Relaxed structures from a DFT study of N on Si's site at the Si core of the basal 90° Shockley partial in SiC (P63mc)

They can include metastable forms and reference structures, such as a clean host or a free molecule. Learned potentials proposed many of the starting structures, and made any amorphous part.

The defect in the dipole's cell (C448NSi447, charge -1), relaxed in r2SCAN:
896
Lattice="19.5527 -20.1928 -1.5565 17.7566 20.1928 1.5522 0 0 12.3107" pbc="T T T"
Si 8.976 -2.388 -0.185
C 8.89 -5.506 -0.062
C 17.572 -17.965 -0.014
Si 19.363 -17.343 -0.01
C 19.451 -15.449 -0.01
Si 15.931 -14.798 -0.009
Si 21.239 -14.823 -0.012
C 15.966 -12.907 -0.009
C 21.282 -12.921 -0.014
Si 14.199 -12.285 -0.009
Si 19.509 -12.288 -0.012
Si 24.852 -12.307 -0.022
C 14.202 -10.408 -0.011
C 19.52 -10.395 -0.012
C 24.865 -10.396 -0.017
Si 12.427 -9.797 -0.01
Si 17.742 -9.766 -0.01
Si 23.084 -9.752 -0.015
Si 28.432 -9.754 -0.02
C 12.411 -7.921 -0.016
C 17.722 -7.873 -0.01
C 23.077 -7.842 -0.013
C 28.44 -7.826 -0.015
Si 8.883 -7.357 -0.032
Si 14.171 -7.286 -0.011
Si 19.492 -7.238 -0.011
Si 24.859 -7.19 -0.015
Si 30.229 -7.19 -0.019
C 14.131 -5.408 -0.008
C 19.439 -5.349 -0.01
C 24.832 -5.282 -0.012
C 30.251 -5.268 -0.022
Si 10.646 -4.89 -0.018
Si 5.409 -4.813 -0.02
Si 15.877 -4.749 -0.007
Si 21.207 -4.701 -0.013
Si 32.071 -4.677 -0.016
Si 26.62 -4.599 0.01
C 10.654 -3.058 -0.009
C 5.491 -2.926 -0.018
C 15.777 -2.858 0
C 21.094 -2.808 -0.014
C 32.152 -2.774 -0.02
Si 13.993 -2.255 0.003
Si 3.789 -2.238 0.01
Si 19.277 -2.197 -0.007
Si 24.683 -2.096 0.003
Si 30.353 -2.087 -0.045
C 13.789 -0.367 0.027
C 19.07 -0.312 -0.001
C 36.006 -0.303 -0.006
C 24.37 -0.228 -0.019
C 26.559 -2.675 0.054
C 4.054 -0.346 0.07
Si 5.932 0.243 0.122
Si 11.995 0.228 0.071
C 27.448 2.177 0.212
N 27.001 0.822 0.946
Si 9.408 0.204 1.201
C 8.073 -3.029 1.363
Si 25.253 0.622 1.381
C 8.968 2.095 1.412
C 20.228 -17.98 1.532
Si 22.036 -17.362 1.535
C 22.117 -15.465 1.528
C 16.801 -15.433 1.529
Si 18.579 -14.809 1.527
Si 23.918 -14.849 1.52
C 13.325 -12.883 1.535
C 18.621 -12.912 1.527
C 23.952 -12.938 1.519
Si 16.853 -12.283 1.528
Si 22.177 -12.293 1.524
C 11.547 -10.414 1.531
C 16.859 -10.399 1.528
C 22.191 -10.393 1.525
C 27.539 -10.405 1.518
Si 9.771 -9.812 1.529
Si 15.082 -9.78 1.528
Si 20.408 -9.759 1.527
Si 25.76 -9.748 1.521
C 9.764 -7.945 1.514
C 15.063 -7.896 1.527
C 20.393 -7.86 1.528
C 25.762 -7.827 1.524
Si 11.53 -7.329 1.528
Si 16.825 -7.257 1.529
Si 22.17 -7.219 1.526
Si 27.547 -7.174 1.525
C 6.257 -5.457 1.517
C 11.51 -5.466 1.53
C 16.774 -5.372 1.531
C 22.124 -5.325 1.526
C 27.551 -5.255 1.532
Si 8.03 -4.879 1.458
Si 13.243 -4.789 1.53
Si 18.531 -4.725 1.529
Si 23.9 -4.662 1.524
Si 29.361 -4.616 1.524
C 2.888 -2.87 1.541
C 13.17 -2.898 1.541
C 18.417 -2.832 1.532
C 23.791 -2.768 1.524
C 29.413 -2.694 1.524
Si 6.373 -2.359 1.526
Si 11.399 -2.313 1.526
Si 16.616 -2.217 1.54
Si 21.958 -2.17 1.526
Si 33.105 -2.168 1.52
Si 27.603 -2.002 1.538
C 1.343 -0.316 1.549
C 21.73 -0.286 1.521
C 33.344 -0.278 1.495
Si 19.921 0.33 1.535
Si 35.148 0.336 1.522
Si 29.836 0.427 1.491
C 14.385 2.178 1.549
C 19.733 2.222 1.542
Si 5.18 2.797 1.543
Si 10.754 2.758 1.514
Si 16.159 2.821 1.545
Si 21.479 2.867 1.541
Si 31.848 2.892 1.549
C 5.247 4.698 1.534
C 10.688 4.66 1.529
C 16.069 4.713 1.543
C 21.397 4.752 1.55
C 31.914 4.777 1.55
Si 7.055 5.31 1.507
Si 12.47 5.317 1.538
Si 17.84 5.355 1.544
C 7.077 7.231 1.524
C 12.443 7.228 1.539
C 17.797 7.252 1.545
Si 10.654 7.858 1.535
Si 16.013 7.871 1.543
Si 21.342 7.887 1.548
C 10.657 9.775 1.539
C 16.006 9.766 1.543
C 21.328 9.766 1.545
C 26.643 9.771 1.544
Si 14.228 10.406 1.542
Si 19.558 10.396 1.544
Si 24.867 10.379 1.544
C 24.866 12.249 1.538
C 14.25 12.312 1.544
C 19.571 12.288 1.544
Si 16.038 12.932 1.544
Si 21.347 12.898 1.543
C 16.094 14.826 1.547
C 21.389 14.781 1.543
Si 17.889 15.451 1.548
C 11.158 -0.422 1.592
C 16.399 -0.331 1.557
Si 3.15 0.303 1.567
Si 14.577 0.284 1.582
C 3.352 2.194 1.55
C 30.078 2.296 1.583
C 24.905 2.417 1.559
C 26.659 4.842 1.603
Si 23.149 5.404 1.558
Si 28.414 5.444 1.564
C 23.118 7.284 1.554
C 28.424 7.313 1.551
Si 26.649 7.906 1.556
C 18.002 17.347 1.554
Si 16.251 17.996 1.55
C 27.96 -0.055 1.681
Si 26.666 2.974 1.671
C 6.746 -0.523 1.758
C 8.279 -0.528 2.471
Si 8.81 -2.359 2.906
Si 8.883 -7.343 3.049
C 8.879 -5.482 3.022
Si 24.703 -2.097 3.028
C 24.497 -0.201 2.963
C 30.757 -0.238 2.982
Si 22.602 0.372 3.03
Si 32.525 0.362 3.034
Si 7.941 2.72 2.971
C 7.954 4.643 3.024
C 17.571 -17.964 3.065
Si 19.362 -17.341 3.068
C 19.449 -15.448 3.067
Si 15.947 -14.782 3.071
Si 21.238 -14.822 3.065
C 15.976 -12.897 3.07
C 21.28 -12.919 3.063
Si 14.206 -12.279 3.073
Si 19.509 -12.287 3.066
Si 24.854 -12.308 3.055
C 14.206 -10.406 3.07
C 19.519 -10.395 3.066
C 24.866 -10.397 3.06
Si 12.43 -9.799 3.069
Si 17.741 -9.767 3.068
Si 23.085 -9.751 3.063
Si 28.431 -9.753 3.059
C 12.418 -7.929 3.063
C 17.72 -7.874 3.068
C 23.078 -7.841 3.064
C 28.44 -7.824 3.065
Si 14.174 -7.286 3.065
Si 19.491 -7.239 3.067
Si 24.861 -7.189 3.062
Si 30.23 -7.192 3.066
C 14.135 -5.408 3.065
C 19.438 -5.35 3.068
C 24.836 -5.279 3.06
C 30.254 -5.27 3.07
Si 5.409 -4.819 3.066
Si 10.619 -4.834 3.051
Si 15.877 -4.747 3.07
Si 21.205 -4.702 3.065
Si 32.079 -4.687 3.067
Si 26.625 -4.598 3.058
C 5.496 -2.941 3.073
C 10.577 -2.938 3.057
C 15.773 -2.854 3.076
C 21.088 -2.81 3.063
C 32.168 -2.792 3.07
C 26.578 -2.664 3.053
Si 3.784 -2.248 3.08
Si 13.983 -2.249 3.085
Si 19.274 -2.198 3.07
Si 30.389 -2.097 3.06
C 13.704 -0.366 3.139
C 3.972 -0.35 3.109
C 19.062 -0.313 3.066
C 35.997 -0.301 3.069
Si 5.766 0.24 3.146
Si 0.499 0.321 3.09
Si 17.26 0.311 3.083
C 6.068 2.131 3.066
C 11.664 2.12 3.085
C 17.075 2.205 3.081
C 22.359 2.253 3.085
C 32.703 2.255 3.078
Si 13.456 2.782 3.089
Si 18.832 2.843 3.078
Si 24.073 2.937 3.11
Si 34.477 2.868 3.077
Si 29.279 3.007 3.123
C 13.378 4.682 3.08
C 18.742 4.731 3.082
C 24.026 4.808 3.112
C 29.3 4.857 3.099
Si 9.758 5.281 3.063
Si 15.158 5.336 3.082
Si 20.503 5.374 3.086
Si 25.779 5.448 3.125
Si 31.067 5.435 3.09
C 9.757 7.21 3.073
C 15.121 7.24 3.082
C 20.462 7.264 3.087
C 25.767 7.315 3.103
Si 7.977 7.867 3.066
Si 13.332 7.863 3.08
Si 18.683 7.879 3.084
Si 23.992 7.904 3.093
Si 29.307 7.913 3.089
C 13.33 9.77 3.08
C 18.671 9.766 3.083
C 23.982 9.771 3.085
Si 11.551 10.426 3.077
Si 16.898 10.401 3.082
Si 22.21 10.39 3.084
C 16.918 12.299 3.082
C 22.216 12.271 3.082
C 11.566 12.35 3.079
Si 18.698 12.919 3.083
Si 23.99 12.867 3.076
Si 13.363 12.958 3.08
C 18.753 14.809 3.085
C 13.407 14.858 3.08
Si 20.538 15.428 3.084
Si 15.216 15.471 3.084
C 15.322 17.369 3.086
Si 18.909 17.98 3.093
Si 11.825 0.219 3.186
C 27.54 2.405 3.22
Si 27.879 0.594 3.52
Si 8.341 0.213 4.293
C 8.058 -3.008 4.497
Si 29.97 0.54 4.492
C 8.796 2.081 4.502
C 20.227 -17.978 4.607
Si 22.033 -17.359 4.61
C 22.117 -15.463 4.603
C 16.803 -15.434 4.609
Si 18.581 -14.809 4.608
Si 23.917 -14.848 4.595
C 13.321 -12.891 4.612
C 18.622 -12.913 4.606
C 23.952 -12.937 4.595
Si 16.854 -12.282 4.609
Si 22.176 -12.293 4.601
C 11.549 -10.413 4.61
C 16.859 -10.398 4.608
C 22.19 -10.393 4.602
C 27.538 -10.408 4.594
Si 9.772 -9.813 4.606
Si 15.083 -9.777 4.609
Si 20.409 -9.758 4.605
Si 25.76 -9.749 4.599
C 9.765 -7.948 4.589
C 15.062 -7.892 4.606
C 20.394 -7.858 4.605
C 25.761 -7.826 4.601
Si 11.529 -7.327 4.593
Si 16.825 -7.256 4.607
Si 22.172 -7.217 4.604
Si 27.543 -7.17 4.603
C 6.258 -5.463 4.599
C 11.509 -5.461 4.584
C 16.774 -5.371 4.608
C 22.129 -5.319 4.603
C 27.534 -5.238 4.61
Si 8.021 -4.87 4.558
Si 13.25 -4.8 4.604
Si 18.53 -4.724 4.607
Si 23.909 -4.656 4.597
Si 29.336 -4.594 4.603
C 2.89 -2.865 4.62
C 13.185 -2.919 4.613
C 18.416 -2.832 4.609
C 23.818 -2.751 4.584
C 29.336 -2.624 4.601
Si 11.418 -2.366 4.627
Si 6.377 -2.3 4.609
Si 16.618 -2.217 4.615
Si 21.963 -2.166 4.595
Si 33.119 -2.172 4.6
C 1.357 -0.316 4.639
C 16.412 -0.331 4.62
C 21.722 -0.285 4.564
C 33.348 -0.28 4.587
Si 14.602 0.286 4.639
Si 19.912 0.33 4.594
Si 35.148 0.337 4.607
Si 25.129 0.399 4.603
C 3.365 2.189 4.634
C 14.401 2.18 4.622
C 19.723 2.221 4.616
C 24.957 2.298 4.644
C 30.151 2.393 4.639
Si 10.685 2.685 4.598
Si 5.2 2.783 4.627
Si 16.166 2.824 4.62
Si 21.467 2.866 4.62
Si 31.895 2.936 4.626
C 10.655 4.62 4.609
C 5.254 4.688 4.614
C 16.073 4.714 4.62
C 21.392 4.753 4.626
C 31.941 4.81 4.626
Si 7.062 5.296 4.586
Si 12.453 5.297 4.615
Si 17.842 5.357 4.621
Si 23.139 5.419 4.637
Si 28.421 5.449 4.646
C 7.079 7.223 4.601
C 12.435 7.217 4.616
C 17.799 7.253 4.622
C 23.112 7.294 4.632
C 28.424 7.318 4.633
Si 10.652 7.858 4.612
Si 16.014 7.872 4.62
Si 21.339 7.891 4.627
Si 26.648 7.913 4.638
C 10.656 9.776 4.614
C 16.006 9.767 4.62
C 21.326 9.769 4.623
C 26.642 9.775 4.623
Si 14.228 10.408 4.618
Si 19.556 10.397 4.622
Si 24.867 10.384 4.622
C 14.25 12.315 4.618
C 19.57 12.288 4.622
C 24.867 12.255 4.615
Si 16.038 12.933 4.62
Si 21.345 12.898 4.621
C 16.094 14.827 4.622
C 21.388 14.779 4.622
Si 17.889 15.453 4.624
C 18.001 17.351 4.63
Si 16.248 17.996 4.625
Si 27.376 -2.053 4.66
C 6.595 -0.403 4.688
Si 3.177 0.298 4.665
Si 26.666 2.992 4.714
C 26.655 4.85 4.672
C 11.028 -0.536 4.836
C 26.882 -0.226 4.825
C 9.485 -0.555 5.513
Si 8.976 -2.388 5.971
C 17.577 -17.965 6.145
Si 19.365 -17.342 6.148
C 19.452 -15.449 6.147
Si 15.934 -14.798 6.148
Si 21.24 -14.823 6.144
C 15.968 -12.906 6.147
C 21.282 -12.92 6.141
Si 14.202 -12.28 6.149
Si 19.51 -12.287 6.144
Si 24.852 -12.307 6.133
C 14.203 -10.405 6.147
C 19.52 -10.395 6.144
C 24.865 -10.397 6.137
Si 12.427 -9.796 6.148
Si 17.742 -9.766 6.146
Si 23.083 -9.752 6.141
Si 28.432 -9.758 6.133
C 12.412 -7.92 6.141
C 17.721 -7.873 6.146
C 23.076 -7.843 6.142
C 28.442 -7.833 6.135
Si 8.883 -7.357 6.124
Si 14.172 -7.285 6.146
Si 19.491 -7.238 6.145
Si 24.858 -7.192 6.141
Si 30.233 -7.202 6.131
C 8.89 -5.506 6.095
C 14.132 -5.407 6.148
C 19.439 -5.348 6.145
C 24.829 -5.283 6.143
C 30.262 -5.289 6.124
Si 10.646 -4.89 6.138
Si 5.408 -4.813 6.136
Si 15.878 -4.749 6.149
Si 21.206 -4.7 6.142
Si 32.08 -4.688 6.138
C 10.655 -3.058 6.147
C 5.49 -2.926 6.137
C 21.091 -2.806 6.137
C 32.168 -2.787 6.132
Si 19.274 -2.195 6.145
Si 30.38 -2.107 6.122
C 19.064 -0.31 6.145
C 24.24 -0.255 6.102
C 36.005 -0.302 6.143
C 30.68 -0.221 6.07
Si 22.499 0.353 6.13
Si 32.506 0.368 6.119
C 11.691 2.121 6.141
Si 7.953 2.723 6.09
C 7.957 4.646 6.124
Si 9.759 5.284 6.143
C 9.758 7.212 6.149
Si 7.977 7.866 6.143
Si 26.62 -4.616 6.174
C 15.778 -2.857 6.155
C 26.565 -2.69 6.225
Si 13.994 -2.255 6.158
Si 3.789 -2.238 6.166
Si 24.648 -2.11 6.162
C 13.791 -0.367 6.182
C 4.053 -0.345 6.226
Si 11.996 0.228 6.226
Si 0.493 0.323 6.164
Si 17.251 0.311 6.162
C 6.098 2.141 6.183
C 17.07 2.204 6.162
C 22.344 2.249 6.155
C 32.705 2.255 6.16
C 27.51 2.361 6.248
Si 13.469 2.794 6.152
Si 18.829 2.84 6.159
Si 24.064 2.936 6.165
Si 29.265 2.944 6.189
Si 34.48 2.867 6.161
C 13.383 4.688 6.155
C 18.741 4.73 6.161
C 24.024 4.807 6.169
C 29.291 4.82 6.18
Si 15.162 5.339 6.157
Si 20.502 5.373 6.166
Si 25.777 5.447 6.202
Si 31.06 5.422 6.167
C 15.123 7.241 6.158
C 20.462 7.263 6.165
C 25.765 7.314 6.181
Si 13.334 7.862 6.154
Si 18.683 7.878 6.162
Si 23.992 7.903 6.172
Si 29.308 7.916 6.169
C 13.332 9.767 6.155
C 18.671 9.766 6.161
C 23.982 9.771 6.163
Si 11.553 10.42 6.153
Si 16.897 10.4 6.16
Si 22.21 10.39 6.162
C 11.572 12.338 6.153
C 16.917 12.299 6.16
C 22.216 12.27 6.159
Si 18.698 12.92 6.161
Si 23.991 12.864 6.156
Si 13.366 12.953 6.158
C 18.752 14.81 6.163
C 13.415 14.851 6.159
Si 20.538 15.43 6.163
Si 15.221 15.469 6.161
C 15.331 17.367 6.163
Si 18.911 17.981 6.173
Si 5.931 0.243 6.277
Si 27.173 0.539 6.532
Si 9.409 0.204 7.357
C 8.072 -3.029 7.518
Si 8.03 -4.879 7.614
Si 25.078 0.532 7.579
C 8.969 2.095 7.567
C 20.229 -17.98 7.689
Si 22.037 -17.362 7.692
C 22.118 -15.466 7.684
C 16.8 -15.434 7.686
Si 18.578 -14.809 7.684
Si 23.918 -14.85 7.676
C 13.322 -12.891 7.688
C 18.62 -12.913 7.683
C 23.952 -12.938 7.675
Si 16.852 -12.284 7.685
Si 22.177 -12.294 7.679
C 11.547 -10.419 7.689
C 16.859 -10.4 7.684
C 22.19 -10.394 7.68
C 27.539 -10.408 7.673
Si 9.772 -9.814 7.686
Si 15.082 -9.781 7.687
Si 20.408 -9.76 7.683
Si 25.759 -9.751 7.676
C 9.765 -7.947 7.671
C 15.063 -7.896 7.684
C 20.391 -7.861 7.683
C 25.761 -7.832 7.678
Si 11.53 -7.329 7.685
Si 16.825 -7.257 7.685
Si 22.168 -7.221 7.682
Si 27.55 -7.189 7.679
C 6.257 -5.457 7.673
C 11.51 -5.466 7.686
C 16.775 -5.371 7.687
C 22.12 -5.327 7.682
C 27.562 -5.282 7.683
Si 13.244 -4.789 7.686
Si 18.531 -4.723 7.685
Si 23.896 -4.668 7.683
Si 29.386 -4.658 7.679
C 2.887 -2.87 7.696
C 13.171 -2.897 7.697
C 18.419 -2.83 7.688
C 23.777 -2.778 7.684
C 29.464 -2.768 7.676
Si 6.373 -2.359 7.682
Si 11.399 -2.313 7.682
Si 16.618 -2.216 7.696
Si 21.947 -2.169 7.683
Si 33.117 -2.173 7.678
Si 27.668 -2.096 7.739
C 11.159 -0.422 7.747
C 1.341 -0.316 7.704
C 16.403 -0.33 7.714
C 21.685 -0.29 7.679
C 33.366 -0.281 7.654
Si 3.149 0.303 7.722
Si 14.579 0.284 7.738
Si 19.9 0.329 7.692
Si 35.159 0.336 7.679
Si 29.943 0.384 7.659
C 3.351 2.195 7.706
C 14.385 2.177 7.705
C 19.724 2.221 7.697
C 30.085 2.281 7.719
C 24.906 2.389 7.712
Si 5.18 2.797 7.699
Si 10.754 2.758 7.67
Si 16.159 2.821 7.701
Si 21.47 2.865 7.7
Si 31.853 2.889 7.703
C 5.247 4.698 7.689
C 10.688 4.66 7.685
C 16.069 4.712 7.698
C 21.395 4.751 7.706
C 26.66 4.845 7.745
C 31.918 4.777 7.704
Si 7.055 5.309 7.662
Si 12.47 5.317 7.694
Si 17.84 5.355 7.7
Si 23.148 5.402 7.717
Si 28.421 5.449 7.717
C 7.077 7.231 7.679
C 12.444 7.227 7.694
C 17.797 7.251 7.7
C 23.117 7.283 7.711
C 28.424 7.316 7.706
Si 10.655 7.857 7.69
Si 16.013 7.871 7.698
Si 21.342 7.886 7.705
Si 26.649 7.905 7.719
C 10.658 9.774 7.692
C 16.006 9.766 7.698
C 21.328 9.765 7.701
C 26.642 9.77 7.703
Si 14.228 10.405 7.696
Si 19.557 10.396 7.7
Si 24.867 10.379 7.701
C 24.866 12.249 7.693
C 14.25 12.311 7.697
C 19.571 12.288 7.7
Si 16.038 12.932 7.699
Si 21.347 12.898 7.699
C 16.094 14.825 7.7
C 21.389 14.781 7.699
Si 17.889 15.451 7.703
C 18.003 17.347 7.708
Si 16.252 17.996 7.703
C 28.203 -0.254 7.806
Si 26.658 2.987 7.776
C 6.746 -0.523 7.913
C 8.279 -0.528 8.626
Si 8.81 -2.359 9.061
Si 7.942 2.72 9.126
C 17.569 -17.965 9.223
Si 19.36 -17.342 9.225
C 19.448 -15.449 9.223
Si 15.937 -14.789 9.227
Si 21.237 -14.822 9.221
C 15.971 -12.902 9.226
C 21.28 -12.92 9.219
Si 14.2 -12.289 9.229
Si 19.508 -12.288 9.222
Si 24.854 -12.309 9.211
C 14.204 -10.412 9.227
C 19.519 -10.396 9.222
C 24.866 -10.398 9.216
Si 12.43 -9.802 9.225
Si 17.741 -9.767 9.223
Si 23.083 -9.754 9.219
Si 28.432 -9.757 9.215
C 12.418 -7.931 9.218
C 17.721 -7.874 9.224
C 23.075 -7.846 9.22
C 28.442 -7.832 9.222
Si 8.883 -7.344 9.204
Si 14.174 -7.287 9.221
Si 19.491 -7.239 9.223
Si 24.857 -7.196 9.218
Si 30.233 -7.202 9.225
C 8.879 -5.482 9.177
C 14.135 -5.408 9.22
C 19.438 -5.35 9.224
C 24.829 -5.293 9.216
C 30.263 -5.292 9.232
Si 5.409 -4.819 9.221
Si 10.619 -4.834 9.206
Si 15.877 -4.747 9.226
Si 21.205 -4.702 9.223
Si 32.085 -4.695 9.224
Si 26.624 -4.626 9.206
C 5.496 -2.941 9.228
C 10.577 -2.938 9.212
C 15.775 -2.853 9.232
C 21.088 -2.81 9.225
C 32.187 -2.804 9.226
C 26.577 -2.73 9.191
Si 3.784 -2.248 9.235
Si 13.984 -2.249 9.24
Si 19.275 -2.197 9.229
Si 24.703 -2.101 9.192
Si 30.412 -2.116 9.218
C 19.064 -0.312 9.235
C 30.823 -0.258 9.16
C 35.999 -0.302 9.231
C 24.364 -0.229 9.151
Si 0.499 0.321 9.249
Si 17.261 0.311 9.244
Si 22.558 0.358 9.199
Si 32.555 0.356 9.206
C 6.068 2.131 9.222
C 11.664 2.12 9.241
C 17.074 2.204 9.239
C 22.349 2.247 9.238
C 32.7 2.252 9.239
Si 13.457 2.782 9.245
Si 18.831 2.842 9.237
Si 34.474 2.868 9.236
C 7.954 4.643 9.18
C 13.378 4.681 9.235
C 18.742 4.73 9.239
C 29.294 4.836 9.248
Si 9.759 5.281 9.219
Si 15.159 5.335 9.238
Si 20.502 5.373 9.243
Si 31.06 5.425 9.243
C 9.758 7.21 9.228
C 15.122 7.239 9.237
C 20.462 7.263 9.243
Si 7.977 7.866 9.222
Si 13.333 7.862 9.236
Si 18.683 7.878 9.239
Si 29.305 7.906 9.248
C 13.331 9.768 9.236
C 18.671 9.766 9.238
C 23.985 9.765 9.24
Si 11.552 10.422 9.233
Si 16.897 10.4 9.237
Si 22.213 10.387 9.239
C 11.568 12.344 9.234
C 16.917 12.299 9.238
C 22.217 12.269 9.237
Si 18.698 12.919 9.239
Si 23.991 12.866 9.232
Si 13.364 12.953 9.235
C 18.752 14.809 9.241
C 13.412 14.851 9.235
Si 20.537 15.427 9.24
Si 15.22 15.468 9.239
C 15.33 17.365 9.24
Si 18.908 17.98 9.249
C 13.705 -0.366 9.295
C 3.971 -0.35 9.264
Si 5.765 0.24 9.301
Si 11.826 0.219 9.342
C 27.521 2.357 9.298
Si 24.072 2.921 9.266
Si 29.26 2.976 9.258
C 24.027 4.796 9.266
Si 25.788 5.41 9.293
C 25.772 7.29 9.265
Si 23.997 7.894 9.251
Si 27.852 0.524 9.513
Si 8.341 0.213 10.448
Si 29.921 0.524 10.604
C 9.766 -7.949 10.743
Si 11.529 -7.327 10.747
C 11.508 -5.461 10.739
Si 8.021 -4.87 10.713
C 8.058 -3.008 10.652
C 29.342 -2.632 10.742
C 26.842 -0.307 10.67
Si 25.199 0.368 10.727
C 8.796 2.081 10.657
Si 7.063 5.296 10.742
C 20.227 -17.978 10.762
Si 22.033 -17.359 10.765
C 22.117 -15.464 10.758
C 16.798 -15.437 10.764
Si 18.577 -14.811 10.763
Si 23.917 -14.848 10.751
C 13.31 -12.91 10.768
C 18.62 -12.914 10.761
C 23.952 -12.937 10.75
Si 16.852 -12.284 10.764
Si 22.176 -12.294 10.756
C 11.547 -10.419 10.763
C 16.858 -10.399 10.763
C 22.19 -10.394 10.758
C 27.538 -10.408 10.751
Si 9.772 -9.815 10.759
Si 15.082 -9.779 10.763
Si 20.409 -9.759 10.76
Si 25.76 -9.749 10.754
C 15.063 -7.894 10.761
C 20.394 -7.858 10.761
C 25.76 -7.829 10.757
Si 16.825 -7.257 10.762
Si 22.172 -7.217 10.759
Si 27.544 -7.17 10.76
C 6.258 -5.464 10.753
C 16.774 -5.371 10.764
C 22.13 -5.32 10.759
C 27.535 -5.245 10.765
Si 13.25 -4.8 10.759
Si 18.53 -4.725 10.764
Si 23.911 -4.656 10.756
Si 29.334 -4.589 10.752
C 2.89 -2.865 10.776
C 13.184 -2.919 10.768
C 18.417 -2.832 10.767
C 23.823 -2.753 10.753
Si 11.418 -2.366 10.782
Si 6.377 -2.3 10.764
Si 16.618 -2.217 10.772
Si 21.971 -2.168 10.757
Si 33.12 -2.172 10.761
Si 27.359 -2.014 10.78
C 6.594 -0.403 10.843
C 1.358 -0.317 10.796
C 16.413 -0.331 10.78
C 21.734 -0.288 10.755
C 33.353 -0.281 10.763
Si 3.177 0.298 10.822
Si 14.603 0.286 10.796
Si 19.921 0.328 10.768
Si 35.149 0.336 10.773
C 3.366 2.189 10.79
C 14.401 2.18 10.779
C 19.726 2.22 10.776
C 24.941 2.27 10.787
C 30.111 2.373 10.795
Si 10.685 2.685 10.753
Si 5.2 2.783 10.782
Si 16.166 2.824 10.777
Si 21.471 2.863 10.776
Si 31.864 2.923 10.781
C 10.655 4.62 10.764
C 5.255 4.688 10.77
C 16.073 4.714 10.776
C 21.393 4.751 10.782
C 26.67 4.76 10.844
C 31.928 4.798 10.781
Si 12.453 5.297 10.771
Si 17.842 5.356 10.778
Si 23.142 5.414 10.79
Si 28.414 5.412 10.801
C 7.08 7.223 10.757
C 12.435 7.217 10.772
C 17.799 7.252 10.778
C 23.112 7.29 10.787
C 28.421 7.293 10.788
Si 10.652 7.858 10.768
Si 16.014 7.871 10.776
Si 21.34 7.889 10.782
Si 26.651 7.901 10.794
C 10.657 9.775 10.771
C 16.006 9.767 10.776
C 21.327 9.767 10.778
C 26.644 9.766 10.778
Si 14.228 10.407 10.774
Si 19.557 10.397 10.777
Si 24.87 10.379 10.777
C 14.249 12.313 10.775
C 19.57 12.287 10.777
C 24.868 12.251 10.77
Si 16.038 12.932 10.777
Si 21.346 12.896 10.776
C 16.093 14.826 10.779
C 21.388 14.778 10.777
Si 17.889 15.452 10.781
C 18.002 17.35 10.787
Si 16.249 17.995 10.783
Si 26.671 2.847 10.874
C 11.028 -0.536 10.991
C 9.485 -0.555 11.667
C 30.61 -0.203 12.226
Si 7.953 2.723 12.245
Si 0.494 0.323 12.322
Si 17.254 0.311 12.322
Si 22.573 0.361 12.295
Si 32.467 0.37 12.276
C 6.098 2.141 12.338
C 11.691 2.121 12.297
C 17.073 2.204 12.319
C 22.357 2.251 12.312
C 32.687 2.254 12.314
Si 13.468 2.794 12.308
Si 18.833 2.84 12.316
Si 24.076 2.94 12.308
Si 34.469 2.864 12.314
C 7.958 4.646 12.28
C 13.383 4.688 12.311
C 18.742 4.729 12.317
C 24.026 4.808 12.321
C 29.257 4.769 12.341
Si 9.759 5.284 12.298
Si 15.161 5.339 12.312
Si 20.503 5.372 12.32
Si 31.039 5.395 12.323
C 9.758 7.212 12.305
C 15.123 7.241 12.313
C 20.462 7.263 12.32
C 25.771 7.295 12.332
Si 7.977 7.866 12.299
Si 13.334 7.862 12.31
Si 18.683 7.878 12.317
Si 23.997 7.895 12.325
Si 29.303 7.906 12.321
C 13.332 9.768 12.311
C 18.671 9.766 12.316
C 23.984 9.766 12.317
Si 11.553 10.42 12.312
Si 16.897 10.401 12.315
Si 22.212 10.387 12.317
C 11.571 12.338 12.316
C 16.917 12.299 12.316
C 22.217 12.269 12.314
Si 18.698 12.919 12.316
Si 23.992 12.863 12.31
Si 13.365 12.954 12.317
C 18.752 14.81 12.318
C 13.414 14.851 12.32
Si 20.538 15.43 12.318
Si 15.22 15.469 12.319
C 15.331 17.366 12.323
Si 18.911 17.98 12.329
Si 29.218 2.871 12.368
Si 25.789 5.418 12.355
